Calculated properties

•Si≡Si3 defect near the HfO$_2$/Si(001) interface, 0.7 Å into the Si from interface 2, the lower (001) face of Si against HfO2, total charge 0, reaction: Si• + HCl → Si-Cl + H | r²SCAN+rVV10 (remark: one path at one site in one model; the released atom ends up bonded, not free; the products have a lower arrangement; not checked against measurements) | final-state energy, E$_{FS}$, with the bare neutral dangling bond and HCl in the gas phase as the energy zero: -1.16 eV
a Ga dangling bond (backed by three N) near the interface of SiO2 on the polar faces of GaN, 0.7 Å into the GaN from interface 1, the Ga face, (0001), of GaN against SiO2, total charge 0, reaction: among the atoms of Ga• + HCl, a step that breaks O-H and forms Ga-Cl | HISS (remark: one path at one site in one model; an end point may not be fully relaxed; the end is hardly a minimum; the products have a lower arrangement; not checked against measurements) | final-state energy, E$_{FS}$, with the bare neutral dangling bond and HCl in the gas phase as the energy zero: 0.76 eV
threefold-coordinated Si with two C and one N neighbours and an unpaired dangling bond, near the nitrided SiO$_2$/4H-SiC(11$\bar{2}$0) interface, 0.6 Å into the 4H-SiC from interface 1, total charge 0, reaction: Si• + HCl → Si-Cl + H | r²SCAN+rVV10 (remark: one path at one site in one model; the products have a lower arrangement; not checked against measurements) | final-state energy, E$_{FS}$, with the bare neutral dangling bond and HCl in the gas phase as the energy zero: 0.01 eV